ordered Ga0.75Al0.25P (space group P-43m, cubic), Mg(i), chemically ordered alloy; HSE06 hybrid DFT; nearest-neighbour distance dNN of Mg (neighbour: P), charge 0: 2.37 Å
4H-silicon carbide, P(Si)-V(C) complex, Si_h–C_k site pair, total magnetization 1 μ_B (q = 0) and 0 μ_B (q = -1); HSE06 hybrid DFT; acceptor ionization energy (-1/0): 2.39 eV; trap depth Ec − Et (-1/0): 0.75 eV
SiH2I2* → SiH2I* + I* on a NiSi(111) slab (Ni/Si-terminated) with a preadsorbed I coverage of 5.2 nm⁻², periodic surface cell of 1.16 square nanometres; optB88-vdW//rev-vdW-DF2 (remark: the same calculation in rev-vdW-DF2 missed its lab check on clean surfaces' barriers; the surface itself rearranges); TS energy vs. gas-phase reactant: 1.11 eV
gas-phase oxidative addition NbHCp2 + HCl → NbH2Cp2Cl; PW6B95-D3(BJ)//ωB97X-D3(BJ) (remark: the same calculation in ωB97M-V missed its lab check on transition metals' reaction enthalpies; the path may end in a higher isomer of the product); ΔrH(298 K): -161.5 kJ mol⁻¹
wurtzite AlN (space group P63mc), Pt on Al's site, charge +2, spin 1/2, about Cs symmetry, nucleus: Pt with 4 N at 1.97 to 2.03 Å, part of the defect and with the most spin; r2SCAN on HSE06 geometries (remark: transition-metal guests' couplings missed their lab check; the orbital term is left out, and may be large; in a test radical the isotropic part was over 25% off the all-electron value); anisotropic ¹⁹⁵Pt hyperfine coupling constant b (A∥ = a + 2b): 261 MHz
Be-doped wurtzite ZnO with Be on 25% of cation sites, (0001) film, biaxial strain ε = +1%, one Zn36Be12O48 quasirandom cell, lowest-lying unconstrained +P to −P path found, 48 f.u.; HSE06 on r2SCAN+rVV10 geometries (remark: not checked against measurements); barrier height for polarization switching: 44.2 meV per formula unit
α-cristobalite SiO2(101) with 4.9 single silanols per nm², reaction O-Sb(OEt)2* + H → O-Sb(OEt)(OCHMe)* + H2 (hydrogen abstraction by a radical; following O-H* + Sb(OEt)3 → O-Sb(OEt)2* + EtOH; the grafted Sb is bonded to one O of the surface), 1.63 nm² cell; r2SCAN+rVV10; zero-point vibrational energy (ZPVE) correction to the barrier height, measured from the adsorbed state: -0.08 eV; zero-point vibrational contribution to the energy of the activated complex, relative to the separated reactants: -0.07 eV; ZPE contribution to the adsorption energy of the precursor state before reaction: 0.01 eV; ZPE correction to the reaction energy, separated reactants → separated products: -0.12 eV
reaction Hf(N(CH3)2)4(NH2)* → Hf(N(CH3)2)3(NH2)* + N(CH3)2* on Hf/N-terminated HfN(100); harmonic transition-state theory on optB88-vdW//rev-vdW-DF2 (remark: the same calculation in rev-vdW-DF2 missed its lab check on barriers); log10 of the forward rate constant in s⁻¹ at 200 °C: 6.7; log10 of the forward rate constant in s⁻¹ at 300 °C: 7.9; log10 of the forward rate constant in s⁻¹ at 400 °C: 8.7; log10 of the backward rate constant in site⁻¹ s⁻¹ at 300 °C and unit coverages: 1.5
adsorbed XeF2 on bare Ta(110), coverage 0.81 per nm², reacted: split into Xe (unbound) and 2 × F (on Ta), 2 Xe-F bonds opened; r2SCAN+rVV10; nonlocal correlation contribution to the adsorption energy (dispersion): -0.30 eV
diamond(100)-(2×1), with one H on each dimer atom, after replacing 15.8 H per nm² by Br, in-plane supercell area: 1.01 nm2; r2SCAN+rVV10 (remark: a rebuilt layer, which a real surface needn't reach); number of cleaved back bonds in the supercell: 20
solid Cr(C6H5F)(CO)3 (C6H5F has SMILES Fc1ccccc1), molecular crystal, space group P21/c, 4 formula units per primitive cell; r2SCAN+rVV10//rev-vdW-DF2 (remark: the same calculation in rev-vdW-DF2 missed its lab check on differences between like compounds); energy of sublimation in the static-lattice approximation: 109.4 kJ mol⁻¹; latent heat of sublimation at 298 K: 103.2 kJ mol⁻¹
adsorbate-free β-Si3N4(0001), F atom (bonded to C; F-C 1.33 Å; one of 6 alike) of intact adsorbed octafluorocyclobutane, at a coverage of 0.67/nm²; r2SCAN ΔSCF on r2SCAN+rVV10 geometries (remark: its lab check passed, but had no case like this; the surface is metastable, as it has a lower form; at best metastable, as a reacted form is lower; less sure, as electrons probably drifted into a level that the hole pulls down); F 1s binding energy (referenced to the vacuum level of the adsorbate-free surface, calibrated to one measured line): 694.58 eV
amorphous indium gallium oxide with an atomic In:Ga ratio of 1:1, In atom (bonded to 5 O; 3.11 Å from the defect) at an O vacancy holding one H (charge +1; as H on metal; the missing O was bonded to 3 In and 1 Ga; nearest metals In at 2.5 Å, In at 2.5 Å, In at 2.7 Å, Ga at 2.7 Å and In at 3.0 Å); HSE06 on r2SCAN geometries (remark: such values missed their lab check, which had only other elements; a learned potential made the glass; includes a lasting rearrangement of the glass; the sign means little, as η is near 1); QCC C_Q for In-115: 167 MHz
a-GeS2, reaction Ge-S + H2S → Ge-SH + H-S of one molecule with one Ge-S bond, TS structure for a 2.21 Å scissile bond chosen as representative, where the attacked germanium has 4 S ligands and the leaving sulfur binds 2 Ge at 98° to the bond; r2SCAN+rVV10 (remark: a learned potential made the glass); imaginary normal-mode frequency with the remainder of the glass matrix immobilized: 692 cm⁻¹; Ge–S distance for the scissile bond (attacked to departing atom): 2.49 Å; Ge–S distance (attacked atom to the molecule's S): 2.44 Å; r(S_mol···H_transferred): 1.69 Å; distance between the leaving-group sulfur and the transferring hydrogen: 1.57 Å
Zn at the Σ5 (310)[001] symmetric tilt grain boundary in bcc W, sitting substitutionally on W positions, solute excess counted as 3.15 solute atoms per nm²; PBEsol + Landauer transport (remark: the same calculation in r2SCAN missed its lab check on pure metals' clean boundaries; may not be converged); solute contribution to the specific grain boundary resistance: 0.4 fΩ m²; area-normalized resistance: 1.43 fΩ m²; average electron reflection coefficient: 57.7 %; area-normalized Landauer conductance: 0.4031 ×10¹⁵ S/m²
niobium nitride (space group Fm-3m, cubic), under uniaxial compression along [111], all other stress components relaxed; r2SCAN meta-GGA (remark: in r2SCAN the structure is unstable, or nearly so, even before it's strained); lateral strain normal to both the load axis and [1-10] at 12% axial compression: 4.9 %; lateral strain normal to both the load axis and [1-10] at 14% axial compression: 5.9 %; lateral strain normal to both the load axis and [1-10] at 16% axial compression: 7.0 %; lateral strain normal to both the load axis and [1-10] at 17.3% axial compression: 7.8 %; lateral strain normal to both the load axis and [1-10] at 18% axial compression: 8.2 %; lateral strain normal to both the load axis and [1-10] at 19% axial compression: 8.8 %
the reaction AlH3(N(CH3)3)* → AlH3* + N(CH3)3* on Al-terminated γ-TiAl(110) precovered with 6.6 I per nm², 1.37 nm² cell; harmonic transition-state theory on RPBE//rev-vdW-DF2 (remark: the surface itself rearranges; the layer rearranges into a higher form than its reference, and a lower one may exist; may include a further rebuilding of the surface; any barrier to entering the layer is left out; no saddle, and the path may rise further; may be too fast, as any rise to the separated fragments isn't counted); log10 γ (reaction probability per gas-phase collision with the surface, no blocking by the layer, 300 °C): -13.6
Ti2N (space group P42/mnm), Re migration by the interstitial mechanism; optB86b-vdW on r2SCAN geometries (remark: not checked against measurements; a lower, disordered structure isn't counted); Em along [001]: 0.14 eV; Em (3D): 0.65 eV; formation energy of the highest transition state for Re migration, referenced to bulk Re: 5.91 eV
hydroxylated β-Ga2O3 substrate, (010) face, OH site density 5.8 nm^-2 (terminal) and 5.8 nm^-2 (bridging), reaction O-H* + WF6 → O-WF5* + HF (first ligand exchange), 1.37 nm² simulation cell; transition-state theory on ωB97M-V//r2SCAN+rVV10 (remark: r2SCAN+rVV10 missed its lab check on barriers; a higher saddle may lie on the way; a lower path may exist; a more strongly bound state lies off this path); lg(k/s⁻¹), adsorbed state → TS, at 100 °C: 4.6; lg(k/s⁻¹), adsorbed state → TS, at 200 °C: 6.3; lg(k/s⁻¹), adsorbed state → TS, at 300 °C: 7.3; lg(k/s⁻¹), adsorbed state → TS, at 400 °C: 8.1
HfZrO4 (space group Pc), Y on Zr's site, polar orthorhombic phase, Hf and Zr in alternate (001) planes, charge +1, spin 1, about C1 symmetry, nucleus: O with 1 Zr at 2.13 Å, 1 Hf at 2.19 Å and 1 Y at 2.38 Å, with the most spin; HSE06 hybrid DFT (remark: a lower, rearranged state exists); isotropic ¹⁷O HFCC: -22.6 MHz; axial component of the ¹⁷O hyperfine tensor, (A∥ − A_iso)/2: -60.0 MHz; ¹⁷O quadrupolar coupling constant CQ: -13.8 MHz; electric field gradient asymmetry parameter: 0.18; ∫(ρ↑ − ρ↓) dV over the atom's Voronoi cell: 0.798 electrons; s-orbital spin population in the atom's PAW sphere: 0.012 electrons
the reaction C2* → 2 C* on Ru/Si-terminated CsCl-type RuSi(110) precovered with 12.3 Si per nm², 0.97 nm² cell; RPBE//rev-vdW-DF2 (remark: the surface itself rearranges; the saddle has no imaginary mode on a rigid slab); Ea from the adsorbed reactant: 1.63 eV
wurtzite AlN alloyed with Sr and Si at 4.17% and 4.17% of the cation sites, respectively, zero stress, single Al44Sr2Si2N48 SQS, homogeneous polarization switching via the nonpolar h-BN-like phase; r2SCAN+rVV10 (remark: this method missed its lab check; real films switch at far lower fields); intrinsic coercive field from the maximum slope of the switching path, forward: 35.7 MV/cm; intrinsic coercive field from the maximum slope of the switching path, backward: 36.5 MV/cm
iridium (space group Fm-3m, cubic), cleavage through a sheet of Be on Ir sites in the (111) plane, Be coverage 3.91 atoms nm⁻² or 1 per 4 primitive 1×1 cells, no net cell charge, cleavage through a 2.22 Å interlayer gap; PBEsol on rescaled r2SCAN geometries (remark: not checked against measurements); rigid ΔW_sep per Be atom (doped minus pure crystal): 0.23 eV; ideal cleavage strength (rigid separation, estimated at the opening where the r2SCAN stress peaks): 43.8 GPa; relative shift of the maximum traction from the pure-crystal value, estimated at the opening of maximum traction in r2SCAN: -2.2 %
Bi3SbTe6 (space group R-3m, rhombohedral), Pt(i), ordered alloy, chemical potentials referenced to the elemental phases; rev-vdW-DF2 with HSE06 band edges (remark: a lower state may be missing; not checked against measurements); E_form (EF at midgap): 0.73 eV; ground-state defect charge for EF − EV = Eg/2: 0.00 e